| Crystal | Space group | Method | Volume per atom [Å³/atom] |
|---|---|---|---|
| tetragonal Mn₂FeAlC | P4/mmm | r2SCAN | 11.9 |
| orthorhombic Mg₅TiRh₆ | Cmmm | r2SCAN | 14.7 |
| Ca2IrCuN | P4/mmm | r2SCAN | 18.6 |
| tetragonal Ca₇Mg | I4/mmm | r2SCAN | 39.9 |
| triclinic LiTc₂Br₈ | P1 | r²SCAN+rVV10 | 26.6 |
| monoclinic NaBeZnAs₂ | C2/m | r2SCAN | 18.3 |
| orthorhombic CaSn₂S₄ | Ama2 | r²SCAN+rVV10 | 24.3 |
| Sr2ZnBiN | P4/mmm | r2SCAN | 24.2 |
| orthorhombic CuZn₄Al | Fmmm | r2SCAN | 15.0 |
| tetragonal LiEuCu₂F₈ | I422 | r2SCAN | 12.0 |
| trigonal La₃BiTe₂ | P3̄m1 | r²SCAN+rVV10 | 34.6 |
| KYPuCl6 | P-31c | r²SCAN+rVV10 | 31.3 |